Calculated properties

Crystal & Symmetry & Functional & Result \\
\hline
BaIn6Ga2 & P4/mmm & DFT-r2SCAN & mean Bader charge (Ba) 1.20 e; mean Bader charge (In) -0.04 e; mean Bader charge (Ga) -0.50 e \\
SrSeO3 & P21/c & DFT-r2SCAN & mean Bader charge (Sr) 1.68 e; mean Bader charge (Se) 2.02 e; mean Bader charge (O) -1.23 e \\
cubic AuMg$_{3}$Ba & Pm$\bar{3}$m, no. 221 & DFT-r2SCAN & mean Bader charge (Ba) 0.93 e; mean Bader charge (Mg) 1.16 e; mean Bader charge (Au) -4.42 e \\
orthorhombic VBiBa$_{2}$O$_{6}$ & Cmc2$_{1}$, no. 36 & DFT-r2SCAN & mean Bader charge (Ba) 1.63 e; mean Bader charge (Bi) 1.84 e; mean Bader charge (V) 2.22 e; mean Bader charge (O) -1.22 e \\